Computed values

aluminium nitride, Ca_Al-Zr_Al associate, charge +1, spin 1/2, about C1 symmetry, nucleus: Al with 4 N at 1.85 to 1.90 Å, 1.9 Å from the atom with the most spin, the higher in isotropic coupling's size of 2 such / DD-PBE0 on HSE06 geometries (remark: the isotropic part lacks core polarization) / isotropic ²⁷Al HFCC -28.4 MHz / ²⁷Al anisotropic hyperfine constant b (A∥ = a + 2b) 0.83 MHz